DFT results

compound  functional  remark  result
film of hexagonal TaB2(10-11) on tetragonal HfH2(101)  r2SCAN+rVV10  -  work of interfacial separation 2.89 J/m2; shortest interatomic distance across the interface 1.98 angstrom; contact potential difference Φ(TaB2) − Φ(HfH2) 0.75 eV
a-Al0.8Ga0.2O1.5 on top of ML MoSe2  r2SCAN with hybrid band edges  a learned potential made the glass; this method failed its lab check  conduction band offset of Al0.8Ga0.2O1.5 with respect to MoSe2 1.09 eV; valence band offset of MoSe2 with respect to Al0.8Ga0.2O1.5 3.712 eV
film of cubic HfW2(100) on tetragonal ZnGa2S4(100)  r2SCAN+rVV10  -  shortest interatomic distance across the interface 2.47 angstrom; interfacial dipole -1.47 eV
scheelite-type ZrGeO4(001) contacted by orthorhombic MoP2(010)  r2SCAN+rVV10 with HSE06 band edges  this method failed a lab check: a barrier's change between two metals on one substrate  Schottky barrier Φ_n 1.34 eV; Schottky barrier Φ_p 4.48 eV